{"compound": "Pca2₁ Hf0.5Zr0.5O2 with 3.12% Ca on cation sites, compensated by vacancies on 1.56% of O sites", "system": "fully relaxed (zero stress), one Zr16Hf15CaO63 SQS realization, single ferroelectric domain, Voigt axes 1 ∥ long lattice vector and 3 ∥ P counted from fluorite", "method": "r²SCAN", "remark": "not checked against measurements", "elastic constant C44 [GPa]": 86, "elastic constant C55 [GPa]": 80, "elastic constant C66 [GPa]": 116}